Relaxed structures from a DFT study of these cases:
- a Zn vacancy with added H near the interface of amorphous Al2O3 on ZnO(11-20)
- a Zn vacancy near the interface of amorphous Al2O3 on ZnO(11-20)

They can include metastable forms and reference structures, such as a clean host or a free molecule. Learned potentials proposed many of the starting structures, and made any amorphous part.

A periodic cell (Al50O139Zn63, net moment 2 μB), relaxed in r2SCAN:
252
Lattice="11.2082 0 0 0 10.4233 0 0 0 24.4161" pbc="T T T"
Zn 7.531 2.706 0.256
O 3.939 7.164 0.51
O 9.657 1.736 0.583
Zn 3.818 5.165 0.619
O 7.552 10.063 0.599
Zn 9.545 10.204 0.594
O 7.534 4.63 0.668
O 3.777 2.087 0.847
Zn 1.856 2.625 0.789
O 1.858 4.627 0.752
O 9.463 7.293 0.841
Zn 1.992 7.921 0.778
Zn 7.628 7.952 0.835
O 1.985 9.825 0.785
Zn 3.73 0.082 0.933
Zn 9.289 5.264 0.947
O 6.715 2.098 2.174
Zn 6.63 5.211 2.239
Zn 6.72 0.144 2.31
Zn 10.332 2.526 2.25
O 4.721 4.657 2.28
Zn 4.817 7.807 2.258
O 4.871 9.798 2.325
O 10.369 9.775 2.343
Zn 1.018 10.406 2.338
O 1.024 1.968 2.377
Zn 4.873 2.693 2.401
O 10.395 4.523 2.36
O 1.118 7.187 2.422
O 6.672 7.209 2.355
Zn 10.471 7.82 2.441
Zn 1.019 5.234 2.467
Zn 7.597 2.629 3.85
O 3.895 1.964 3.95
O 9.452 1.963 3.914
O 7.566 4.6 3.904
Zn 3.853 5.244 3.938
O 3.899 7.222 3.911
O 7.575 9.796 3.917
Zn 3.892 10.405 3.922
Zn 9.444 10.412 3.949
Zn 2.013 2.571 3.968
O 2.013 4.549 3.99
Zn 9.442 5.166 3.989
O 9.467 7.146 3.99
Zn 2.031 7.844 4.021
Zn 7.606 7.809 3.973
O 2.013 9.816 3.976
O 6.689 1.964 5.505
Zn 4.839 2.624 5.55
Zn 10.401 2.56 5.532
O 4.803 4.591 5.536
Zn 6.683 5.195 5.541
O 1.069 1.937 5.575
O 10.415 4.536 5.577
Zn 1.066 5.178 5.6
O 1.079 7.155 5.602
O 6.689 7.173 5.603
Zn 4.829 7.785 5.558
Zn 10.407 7.761 5.602
O 10.36 9.743 5.57
O 4.825 9.769 5.569
Zn 0.997 10.388 5.557
Zn 6.696 10.415 5.567
Zn 3.685 0.07 6.906
Zn 7.629 2.554 7.127
O 7.635 4.526 7.134
O 3.899 1.948 7.179
O 9.48 1.898 7.154
Zn 1.999 2.584 7.178
O 2.024 4.544 7.2
Zn 9.504 5.145 7.214
Zn 3.878 5.18 7.166
O 9.48 7.125 7.222
O 3.911 7.199 7.213
Zn 2.008 7.745 7.228
Zn 7.621 7.757 7.224
O 1.976 9.727 7.166
O 7.554 9.74 7.222
Zn 9.466 10.347 7.217
O 4.875 4.578 8.735
O 1.094 1.884 8.776
O 6.729 1.878 8.785
Zn 10.43 2.491 8.763
Zn 4.882 2.557 8.774
O 10.419 4.464 8.819
Zn 1.079 5.107 8.842
Zn 6.743 5.137 8.758
O 1.099 7.072 8.828
Zn 10.467 7.743 8.809
O 10.39 9.711 8.826
Zn 1.084 10.325 8.833
O 6.732 7.139 8.903
Zn 4.811 7.451 8.895
Zn 6.903 10.377 8.928
O 5.104 9.457 9.822
Zn 2.091 2.475 10.329
O 7.676 4.482 10.341
O 9.534 1.806 10.399
Zn 7.692 2.514 10.373
O 9.591 7.049 10.442
Zn 2.103 7.707 10.408
O 1.882 9.581 10.365
O 3.995 2.458 10.459
O 1.926 4.494 10.476
Zn 3.887 4.782 10.46
Zn 9.564 5.059 10.486
O 3.865 6.845 10.455
Zn 7.743 7.701 10.487
O 7.769 9.669 10.492
Zn 9.649 10.235 10.579
O 5.122 9.404 11.156
Zn 10.558 2.379 11.93
O 1.22 1.774 11.992
Zn 6.829 5.062 12.021
Zn 4.853 7.455 11.991
Zn 1.277 10.192 12.047
O 6.798 1.808 12.069
Zn 4.892 2.45 12.147
O 10.532 4.34 12.099
Zn 10.507 7.617 12.08
O 4.958 4.539 12.192
Zn 1.153 5.149 12.178
Zn 6.789 10.241 12.16
O 6.754 7.074 12.253
O 1.247 7.167 12.28
O 10.538 9.593 12.26
O 8.044 4.125 13.156
O 9.252 6.517 13.227
O 2.799 9.424 13.177
O 2.484 4.218 13.335
O 8.051 9.284 13.28
O 9.354 1.527 13.429
O 3.619 1.676 13.443
Al 7.799 2.441 13.435
Al 2.073 2.499 13.39
O 3.804 6.784 13.485
Al 7.877 7.558 13.59
Al 2.354 7.782 13.561
Al 9.698 4.828 13.666
Al 4.023 5.017 13.668
Al 9.646 9.947 13.916
Al 3.778 0.085 14.167
O 5.492 10.11 14.229
O 0.676 2.848 14.383
O 0.243 5.515 14.384
O 11.186 0.279 14.635
O 6.828 1.987 14.82
Al 10.457 1.961 14.848
O 10.011 8.354 14.844
O 4.907 4.157 14.916
O 9.574 3.683 15.084
O 1.438 8.13 15.095
Al 11.207 7.062 15.152
Al 6.812 0.228 15.293
O 7.554 7.353 15.348
Al 1.313 4.301 15.379
O 8.59 10.387 15.527
O 2.671 0.255 15.655
O 2.78 5.518 15.701
Al 1.055 9.84 15.713
Al 6.189 3.214 15.948
O 2.463 3.001 16.093
Al 3.798 4.118 16.345
O 6.884 4.869 16.258
O 4.991 7.717 16.319
Al 9.029 7.824 16.268
Al 6.344 6.547 16.431
O 10.187 1.817 16.613
O 10.343 6.676 16.643
Al 9.963 3.566 16.811
O 0.337 4.379 16.911
O 6.315 0.046 16.979
Al 3.206 1.542 16.954
O 4.725 2.632 16.96
Al 3.459 6.726 16.976
Al 9.493 0.199 17.091
O 11.173 9.751 17.209
O 7.32 2.752 17.344
O 4.556 5.366 17.507
Al 5.044 9.117 17.641
O 1.752 6.798 17.732
O 8.777 8.802 17.692
O 3.947 0.059 17.893
Al 7.433 4.582 17.928
Al 0.188 5.906 18.002
O 7.213 6.605 18.011
Al 7.013 1.247 18.182
O 9.198 4.45 18.169
O 3.899 7.885 18.411
O 2.141 1.555 18.477
O 8.669 0.739 18.602
O 2.799 4.128 18.9
Al 7.627 8.107 18.872
Al 11.121 9.02 18.861
Al 1.329 3.04 19.115
Al 4.515 4.507 19.084
O 10.7 7.298 19.136
O 6.18 9.134 19.124
Al 2.841 0.115 19.247
O 6.272 4.175 19.241
Al 2.382 7.635 19.157
O 1.648 9.22 19.324
O 10.863 2.39 19.354
O 0.41 4.751 19.435
Al 9.978 3.953 19.763
O 6.29 1.477 19.888
Al 9.683 1.261 20.081
O 10.393 9.95 20.177
O 8.651 2.776 20.313
Al 5.747 10.267 20.448
Al 6.978 3.129 20.522
O 2.2 6.634 20.501
O 8.169 7.744 20.498
Al 2.313 4.795 20.69
Al 9.805 6.961 20.66
O 3.943 10.29 20.678
O 4.189 4.733 20.817
O 1.762 3.027 20.889
O 9.481 5.232 20.92
O 6.881 4.378 21.809
O 11.045 7.656 21.767
O 6.659 9.658 21.834
O 1.39 0.148 22.017
O 10.143 1.164 21.962
Al 10.882 9.913 21.951
Al 5.295 5.081 22.128
O 5.469 6.843 22.141
Al 7.112 7.79 22.119
Al 1.645 1.953 22.219
Al 1.609 7.097 22.152
O 1.811 5.271 22.375
Al 3.146 10.106 22.357
Al 8.652 4.94 22.523
O 2.941 8.268 22.538
O 3.302 1.568 22.728
O 8.491 6.798 22.774
O 8.787 3.291 23.102
Al 10.115 2.252 23.369
Al 4.588 7.92 23.411
O 10.156 9.227 23.44
O 0.669 2.74 23.507
O 4.626 4.17 23.513
O 6.126 1.575 23.615
O 10.292 5.324 23.604
Al 10.219 7.371 23.564
O 4.524 9.806 23.58
Al 6.364 10.167 23.608
Al 4.556 2.394 23.676
Al 0.832 5.1 23.788
O 6.401 8.25 23.803
O 0.87 6.998 23.917

A periodic cell (Al50O139Zn63, charge -1, net moment 1 μB), relaxed in r2SCAN:
252
Lattice="11.2082 0 0 0 10.4233 0 0 0 24.4161" pbc="T T T"
Zn 7.548 2.701 0.269
O 3.957 7.166 0.514
O 9.681 1.73 0.593
Zn 3.845 5.166 0.625
O 7.568 10.061 0.596
Zn 9.56 10.198 0.591
O 7.549 4.617 0.701
O 3.795 2.087 0.839
Zn 1.875 2.625 0.794
O 1.881 4.629 0.761
O 9.482 7.286 0.842
Zn 2.008 7.927 0.783
Zn 7.646 7.946 0.838
O 1.994 9.83 0.78
Zn 3.743 0.079 0.932
Zn 9.305 5.256 0.937
O 6.729 2.097 2.175
Zn 6.726 0.142 2.309
Zn 10.347 2.533 2.261
O 4.731 4.662 2.294
Zn 6.64 5.217 2.261
Zn 4.828 7.819 2.279
O 4.875 9.808 2.328
O 10.378 9.778 2.341
Zn 1.026 10.414 2.334
O 1.04 1.979 2.383
Zn 4.888 2.697 2.402
O 10.406 4.532 2.366
O 1.129 7.191 2.421
O 6.684 7.215 2.357
Zn 10.483 7.824 2.445
Zn 1.033 5.239 2.478
O 3.904 1.979 3.931
O 9.465 1.971 3.916
Zn 7.605 2.634 3.861
O 7.572 4.608 3.921
O 3.906 7.22 3.912
O 2.015 9.814 3.948
O 7.594 9.805 3.902
Zn 2.03 2.585 3.985
O 2.021 4.564 4.002
Zn 3.87 5.244 3.973
Zn 9.445 5.183 3.997
O 9.473 7.163 3.99
Zn 2.042 7.847 4.033
Zn 7.606 7.821 3.988
Zn 3.89 10.418 3.959
Zn 9.46 10.417 3.962
O 6.698 1.964 5.491
Zn 10.424 2.571 5.54
O 4.802 9.786 5.548
O 1.086 1.964 5.581
Zn 4.828 2.586 5.578
O 10.415 4.547 5.573
O 4.803 4.568 5.559
Zn 1.073 5.172 5.632
Zn 6.668 5.204 5.562
O 1.076 7.15 5.594
O 6.679 7.18 5.593
Zn 4.814 7.819 5.595
Zn 10.417 7.788 5.61
O 10.41 9.769 5.563
Zn 1.07 10.415 5.565
Zn 6.664 10.403 5.56
Zn 7.639 2.555 7.126
O 7.622 4.534 7.144
O 2.01 9.718 7.127
O 7.609 9.757 7.149
O 3.892 1.95 7.164
O 9.513 1.938 7.162
Zn 2.025 2.561 7.239
O 2.002 4.541 7.23
Zn 9.493 5.137 7.221
Zn 3.877 5.161 7.215
O 3.895 7.13 7.186
O 9.472 7.116 7.193
Zn 2.037 7.745 7.218
Zn 7.607 7.788 7.231
Zn 3.88 10.382 7.241
Zn 9.449 10.388 7.188
O 6.73 1.914 8.739
O 4.864 9.706 8.703
Zn 0.954 10.213 8.684
O 1.109 1.788 8.777
Zn 4.847 2.549 8.792
Zn 10.504 2.507 8.784
O 10.447 4.489 8.815
O 4.826 4.563 8.811
Zn 6.676 5.16 8.756
Zn 10.422 7.71 8.805
Zn 4.81 7.814 8.845
O 10.288 9.681 8.817
Zn 6.635 10.353 8.806
Zn 1.118 5.159 8.899
O 6.701 7.127 8.853
O 1.101 7.189 8.854
Zn 2.309 1.439 10.34
Zn 7.655 2.538 10.323
O 7.632 4.513 10.34
O 9.508 1.827 10.37
O 4.013 2.153 10.432
O 9.495 7.054 10.411
Zn 2.124 7.886 10.425
O 7.598 9.67 10.427
O 1.749 9.817 10.411
O 1.995 4.776 10.52
Zn 3.867 5.09 10.464
Zn 9.514 5.064 10.452
O 3.954 7.173 10.495
Zn 7.625 7.695 10.466
Zn 9.477 10.265 10.514
Zn 10.562 2.421 11.874
O 1.174 1.742 11.985
O 6.792 1.861 12.013
Zn 6.777 5.123 12.024
Zn 10.408 7.587 12.05
Zn 6.707 10.278 12.033
Zn 4.865 2.488 12.085
O 10.479 4.372 12.072
O 4.899 4.567 12.136
Zn 4.825 7.825 12.119
Zn 1.121 5.187 12.162
O 1.142 7.246 12.233
O 10.273 9.566 12.247
Zn 0.969 10.159 12.185
O 6.719 7.135 12.282
O 4.945 9.734 12.532
O 7.982 4.147 13.16
O 9.172 6.552 13.24
O 2.474 9.46 13.234
Al 2.059 2.507 13.336
O 9.331 1.549 13.41
O 3.606 1.698 13.393
Al 7.77 2.446 13.391
O 2.438 4.247 13.388
O 3.711 6.823 13.439
O 7.802 9.441 13.52
Al 9.636 4.848 13.637
Al 3.996 5.064 13.635
Al 7.809 7.626 13.641
Al 2.236 7.772 13.557
Al 3.77 0.028 13.937
Al 9.553 9.984 13.954
O 0.663 2.854 14.34
O 0.211 5.544 14.328
O 11.151 0.265 14.578
O 5.281 10.017 14.727
O 6.814 1.91 14.766
Al 10.453 1.974 14.809
O 9.916 8.362 14.839
O 4.923 4.177 14.857
O 9.56 3.7 15.053
Al 11.123 7.065 15.124
O 1.359 8.095 15.119
Al 6.888 0.14 15.27
Al 1.349 4.323 15.288
O 7.527 7.35 15.397
O 8.665 0.034 15.601
O 2.621 0.286 15.6
O 2.811 5.535 15.677
Al 1.065 9.848 15.65
Al 6.19 3.159 15.896
O 2.462 3.024 16.065
O 6.891 4.817 16.242
Al 3.818 4.113 16.29
O 4.998 7.659 16.323
Al 9.001 7.83 16.311
Al 6.332 6.485 16.455
O 10.28 1.872 16.598
O 10.317 6.677 16.641
Al 10.018 3.614 16.753
O 0.368 4.438 16.834
Al 3.202 1.52 16.858
O 4.727 2.617 16.893
Al 3.475 6.716 16.964
O 6.41 10.399 16.999
Al 9.59 0.278 17.102
O 11.194 9.767 17.195
O 7.321 2.697 17.309
O 4.574 5.341 17.492
Al 5.072 9.105 17.585
O 1.777 6.792 17.726
O 3.976 0.046 17.832
O 8.802 8.771 17.757
Al 7.448 4.503 17.897
Al 0.221 5.908 17.965
O 7.22 6.549 18.025
O 9.213 4.401 18.145
Al 7.065 1.198 18.165
O 2.182 1.557 18.449
O 3.914 7.886 18.404
O 8.737 0.755 18.603
Al 11.126 9.019 18.84
O 2.822 4.129 18.922
Al 7.624 8.057 18.882
Al 1.368 3.024 19.117
Al 4.54 4.487 19.065
O 10.744 7.289 19.13
Al 2.398 7.634 19.145
O 6.183 9.086 19.128
Al 2.876 0.101 19.186
O 6.29 4.123 19.223
O 1.662 9.221 19.308
O 10.909 2.364 19.388
O 0.419 4.729 19.381
Al 10.007 3.933 19.736
O 6.337 1.438 19.878
Al 9.718 1.25 20.098
O 10.419 9.934 20.189
O 8.683 2.766 20.323
Al 5.765 10.235 20.428
Al 7.003 3.096 20.508
O 2.217 6.626 20.494
O 8.19 7.711 20.509
Al 9.842 6.946 20.636
Al 2.363 4.79 20.692
O 3.959 10.284 20.65
O 4.233 4.728 20.81
O 1.787 3.033 20.899
O 9.52 5.218 20.907
O 6.91 4.356 21.795
O 11.062 7.634 21.77
O 6.673 9.64 21.831
O 1.411 0.141 22.029
O 10.16 1.151 21.981
Al 10.905 9.903 21.956
Al 5.33 5.067 22.125
Al 1.635 7.092 22.143
Al 7.136 7.773 22.121
Al 1.671 1.945 22.218
O 5.494 6.828 22.152
Al 3.173 10.101 22.331
O 1.854 5.27 22.381
Al 8.68 4.926 22.499
O 2.968 8.262 22.527
O 3.333 1.563 22.714
O 8.501 6.769 22.791
O 8.815 3.293 23.122
Al 10.141 2.247 23.38
Al 4.608 7.914 23.412
O 10.173 9.211 23.44
O 0.697 2.724 23.513
O 4.655 4.166 23.516
O 6.149 1.57 23.615
O 10.328 5.32 23.605
Al 10.239 7.355 23.56
O 4.542 9.801 23.574
Al 6.382 10.159 23.602
Al 4.578 2.388 23.672
Al 0.868 5.111 23.792
O 6.42 8.244 23.806
O 0.899 7 23.916

A periodic cell (Al50O139Zn63, charge +2), relaxed in HSE06:
252
Lattice="11.2082 0 0 0 10.4233 0 0 0 24.4161" pbc="T T T"
Zn 7.534 2.689 0.232
O 3.935 7.154 0.503
O 9.619 1.731 0.566
Zn 3.816 5.146 0.601
O 7.522 10.029 0.625
Zn 9.515 10.196 0.581
O 1.84 4.625 0.737
O 7.542 4.577 0.725
O 3.754 2.075 0.835
Zn 1.828 2.61 0.765
O 9.449 7.283 0.822
Zn 1.984 7.917 0.764
Zn 7.606 7.919 0.83
O 1.982 9.812 0.812
Zn 3.728 0.067 0.926
Zn 9.29 5.246 0.903
O 6.663 2.073 2.233
Zn 10.294 2.523 2.242
Zn 6.675 0.127 2.322
O 4.692 4.647 2.287
Zn 6.606 5.186 2.253
Zn 4.794 7.805 2.255
Zn 0.987 10.411 2.326
O 0.99 1.976 2.372
Zn 4.827 2.677 2.4
O 10.365 4.524 2.366
Zn 0.993 5.226 2.443
O 1.085 7.182 2.413
O 6.646 7.194 2.362
Zn 10.44 7.82 2.42
O 4.822 9.794 2.372
O 10.334 9.779 2.355
O 9.416 1.97 3.928
Zn 7.553 2.63 3.873
O 7.534 4.604 3.946
Zn 3.824 5.242 3.933
O 3.864 7.225 3.918
O 3.844 1.972 3.973
Zn 1.966 2.584 3.959
O 1.974 4.566 3.997
Zn 9.407 5.176 3.974
O 9.435 7.162 3.994
Zn 1.993 7.846 4.001
Zn 7.567 7.808 3.973
O 1.965 9.817 3.984
O 7.535 9.797 3.96
Zn 3.845 10.411 3.974
Zn 9.402 10.417 3.951
Zn 0.963 0 5.536
Zn 10.346 2.583 5.54
O 4.759 4.588 5.549
Zn 4.782 7.82 5.55
Zn 6.636 0.002 5.585
O 1.016 1.974 5.591
O 6.644 1.977 5.554
Zn 4.78 2.61 5.573
O 10.367 4.562 5.594
Zn 1.02 5.197 5.586
Zn 6.632 5.205 5.558
O 1.031 7.178 5.607
O 6.643 7.193 5.622
Zn 10.366 7.797 5.589
O 4.761 9.801 5.645
O 10.309 9.781 5.617
Zn 3.731 0.027 7.151
O 9.439 1.934 7.199
O 3.844 1.976 7.228
Zn 1.968 2.614 7.167
Zn 7.575 2.58 7.162
O 1.967 4.582 7.216
O 7.589 4.558 7.173
Zn 3.831 5.213 7.153
Zn 9.451 5.183 7.208
O 3.841 7.207 7.193
O 9.444 7.173 7.235
Zn 1.967 7.806 7.199
Zn 7.578 7.799 7.221
O 1.907 9.781 7.153
O 7.501 9.784 7.289
Zn 9.408 10.384 7.252
Zn 1.016 0.002 8.74
O 4.836 4.658 8.735
O 6.64 1.912 8.821
O 1.069 1.952 8.832
Zn 4.818 2.649 8.788
Zn 10.383 2.556 8.789
O 10.378 4.53 8.839
Zn 1.027 5.185 8.823
Zn 6.696 5.21 8.777
Zn 4.771 7.604 8.84
Zn 10.402 7.779 8.817
O 1.067 7.184 8.866
O 6.679 7.213 8.908
O 10.382 9.766 8.921
Zn 6.644 10.396 8.921
O 4.426 9.682 8.975
O 2.35 9.628 10.136
O 3.697 10.112 10.141
Zn 2.078 2.634 10.339
O 9.468 1.839 10.417
Zn 7.619 2.543 10.392
O 7.628 4.519 10.361
O 9.507 7.124 10.45
Zn 2.135 7.581 10.421
O 3.984 2.69 10.53
O 1.905 4.654 10.478
Zn 3.893 4.84 10.478
Zn 9.51 5.114 10.502
O 3.953 6.961 10.475
Zn 7.646 7.768 10.511
O 7.458 9.747 10.565
Zn 9.443 10.282 10.592
Zn 10.535 2.402 11.928
O 1.227 1.786 11.961
O 6.77 1.88 12.127
O 10.53 4.359 12.082
Zn 6.857 5.058 12.079
Zn 4.914 7.097 12.087
Zn 10.474 7.647 12.068
Zn 4.891 2.611 12.223
Zn 1.135 5.183 12.229
O 1.252 7.264 12.221
O 10.571 9.636 12.177
Zn 1.232 10.262 12.187
O 4.937 4.744 12.301
O 6.802 7.096 12.291
Zn 6.754 10.308 12.349
O 2.796 9.485 13.106
O 8.081 4.141 13.18
O 9.299 6.517 13.228
O 8.139 9.272 13.23
O 2.488 4.217 13.311
O 9.364 1.529 13.427
O 3.624 1.691 13.418
Al 2.084 2.511 13.378
Al 7.825 2.471 13.48
Al 2.34 7.85 13.537
O 3.747 6.834 13.566
Al 7.944 7.567 13.612
Al 9.731 4.83 13.673
Al 3.934 5.072 13.859
Al 9.67 9.957 13.928
Al 3.799 0.114 14.142
O 5.551 10.154 14.131
O 0.686 2.849 14.356
O 0.295 5.532 14.352
O 0.022 0.281 14.583
O 6.849 1.994 14.846
Al 10.473 1.966 14.841
O 10.032 8.358 14.828
O 4.909 4.099 14.945
O 9.607 3.677 15.074
Al 0.023 7.067 15.147
O 1.44 8.161 15.056
Al 6.835 0.254 15.317
O 7.594 7.359 15.347
Al 1.33 4.277 15.374
O 8.608 10.386 15.509
O 2.703 0.243 15.62
O 2.854 5.474 15.633
Al 1.07 9.852 15.715
Al 6.19 3.208 15.983
O 2.466 2.973 16.09
O 6.892 4.865 16.264
O 5.028 7.695 16.317
Al 9.063 7.825 16.276
Al 3.807 4.065 16.396
Al 6.396 6.55 16.437
O 10.204 1.805 16.591
O 10.372 6.677 16.623
Al 9.988 3.555 16.809
O 0.349 4.388 16.872
O 6.316 0.04 16.971
Al 3.218 1.513 16.969
O 4.729 2.59 16.982
Al 3.513 6.702 16.977
Al 9.501 0.195 17.094
O 11.186 9.752 17.183
O 7.321 2.745 17.352
O 4.559 5.33 17.516
O 1.792 6.764 17.68
O 8.803 8.812 17.684
Al 5.056 9.092 17.657
O 3.943 0.02 17.873
Al 7.45 4.573 17.934
Al 0.216 5.894 17.989
O 7.255 6.612 18.003
O 9.216 4.441 18.146
Al 7.02 1.24 18.195
O 3.92 7.851 18.402
O 2.158 1.529 18.48
O 8.679 0.739 18.591
Al 11.139 9.017 18.847
O 2.823 4.091 18.898
Al 7.652 8.115 18.871
Al 1.352 3.015 19.133
Al 4.529 4.49 19.102
O 10.731 7.291 19.109
Al 2.39 7.605 19.126
O 6.202 9.136 19.114
Al 2.855 0.087 19.244
O 6.286 4.17 19.24
O 10.878 2.381 19.331
O 1.667 9.192 19.283
O 0.429 4.73 19.4
Al 10 3.946 19.741
O 6.308 1.467 19.892
Al 9.703 1.257 20.075
O 10.412 9.948 20.151
O 8.673 2.776 20.293
Al 7.002 3.122 20.516
O 2.196 6.614 20.474
O 8.191 7.746 20.488
Al 5.762 10.258 20.453
Al 9.826 6.964 20.638
Al 2.33 4.782 20.697
O 3.96 10.273 20.663
O 4.198 4.722 20.822
O 1.764 3.022 20.899
O 9.507 5.235 20.886
O 11.053 7.676 21.743
O 6.897 4.362 21.8
O 6.659 9.64 21.836
O 10.145 1.145 21.942
Al 10.886 9.892 21.935
O 1.401 0.121 21.992
Al 5.312 5.06 22.128
O 5.479 6.82 22.141
Al 1.616 7.102 22.124
Al 7.115 7.774 22.111
Al 1.65 1.92 22.21
Al 3.158 10.088 22.34
O 1.819 5.281 22.366
Al 8.68 4.935 22.479
O 2.957 8.254 22.515
O 3.31 1.54 22.713
O 8.497 6.78 22.753
O 8.815 3.301 23.084
Al 10.117 2.232 23.352
Al 4.59 7.901 23.399
O 10.148 9.223 23.428
O 0.671 2.666 23.504
O 4.638 4.144 23.509
Al 10.211 7.374 23.545
O 6.125 1.552 23.635
O 10.307 5.332 23.585
O 4.522 9.785 23.584
Al 6.359 10.142 23.612
Al 4.553 2.369 23.673
Al 0.843 5.148 23.779
O 6.401 8.23 23.791
O 0.868 7.017 23.891
